First-principles data

At the RPBE//r²SCAN+rVV10 level, the etch step *NbCl + *Cl → NbCl2(g) (the Nb is an adatom, and takes Cl from the terrace) on Nb(110) with 0.8 Cl per nm² on its terrace (1.23 nm² cell) (remark: not checked against measurements; its electronic state is in doubt; the open-shell product is less sure) shows an Ea,overall (largest rise from any state to a later one, incl. desorption) of 3.95 eV.
According to ωB97M-V/SMD//B3LYP-D4, the aqueous cleavage of the Si-H bond of Si(SiH3)3-H (a cluster model of silicon) by NH3 (3 further explicit waters, etchant at 1 mol/L, direct path with no adduct) (remark: this method missed its lab check; the change with temperature is unreliable) has a Δ‡G at 80 °C (greatest increase from the reactants or any preceding local minimum) of 171.7 kJ/mol and a log10 of the pseudo-first-order Eyring rate constant per bond in s⁻¹ at 80 °C and 1 mol/L etchant of -12.5.